compound & symmetry & lab value & method & remark & result \\
\hline
wurtzite GaAs & P63mc & GaAs (F-43m): shear modulus = 48.7 GPa, Young's modulus = 123 GPa, Poisson's ratio = 0.24, microindentation hardness = 721 kgf/mm², or 7.07 GPa, longitudinal speed of sound = 5150 m/s, transverse speed of sound = 3.35 km/s (300 K) & DFT (PBE) & doubtful: differences from other cells or methods may come from unequal k-meshes, smearings or other settings & Voigt–Reuss–Hill shear modulus 38.85 GPa; Young's modulus (Voigt–Reuss–Hill average) 96.25 GPa; isotropic Poisson ratio (VRH) 0.239; empirically estimated Vickers hardness 5.867 GPa; polycrystalline P-wave velocity 4.755 km s⁻¹; S-wave velocity of the polycrystalline material 2.786 km s⁻¹ \\
KInSn & F-43m, No. 216 & - & DFT (PBEsol) & - & Voigt–Reuss–Hill shear modulus 14.68 GPa; Young's modulus (Voigt–Reuss–Hill average) 37.08 GPa; elastic stiffness constant C$_{11}$ 52.90 GPa; elastic stiffness constant C$_{12}$ 12.70 GPa; elastic stiffness constant C$_{44}$ 11.87 GPa; isotropic Poisson ratio (VRH) 0.263 \\